Simulation summary

formula & theory & result \\
\hline
TiAlN2 (001) (P4/mmm) [rock salt (100)] on top of AlGa3N4 (010) (Cm) [wurtzite (11-20)] & r2SCAN+rVV10 & shortest distance across 1.89 Å; interface dipole -0.90 eV \\
P42/mnm FeF2(110) on P41212 SiO2(100) & r2SCAN+rVV10 & shortest distance across 1.64 Å \\
NbRu (110) (P4/mmm) on top of InPO4 (010) (Cmcm) & r2SCAN+rVV10 & shortest distance across 2.06 Å; interface dipole -2.91 eV \\
LaSn3 (100) (Pm-3m) on top of RuGe (100) (P213) & r2SCAN+rVV10 & shortest distance across 2.59 Å; interface dipole -1.44 eV \\